[HISS] monoclinic HfO2 (space group P21/c), Cu on Hf's site, net spin 2 μB at charge -1 and 1 μB at charge -2, in a metastable form at charge -2 (remark: the spin is unsure; this method missed its lab check): E(2−/−) - E_VBM = 1.94 eV, E_CBM - E(2−/−) = 4.64 eV
[DD-RSH-CAM] 3C-SiC (space group No. 216), point defect Co_i (remark: a lower state may be missing; less sure for a partly filled d or f shell; this method missed its lab check): E(0/+) - E_VBM = 2.34 eV, E_CBM - E(0/+) = 0.10 eV